Task: estimate the HSE06 on r2SCAN geometries result for a hydroxyl's H at interstitial H (charge +1) in amorphous InGaZnO4 (cooled at 3 K/ps) (remark: such values missed their lab check, which had only other elements; a learned potential made the glass; some sites include a lasting rearrangement of the glass).
Answer: mean abs(C_Q) for ²H over 26 sites 0.235 MHz, lowest absolute value of C_Q(²H) across 26 sites 0.145 MHz, upper end of the range of ²H C_Q magnitudes at 26 sites 0.301 MHz, standard deviation (1σ) of the magnitude of the ²H quadrupolar coupling constant C_Q over 26 sites 0.040 MHz, ²H quadrupole coupling e²qQ/h (C_Q), average magnitude over the 4 sites with the H-bearing O bonded to 2 In and 1 Zn 0.272 MHz and ²H quadrupole coupling e²qQ/h (C_Q), average magnitude over the 3 sites with the H-bearing O bonded to 1 In and 1 Ga 0.211 MHz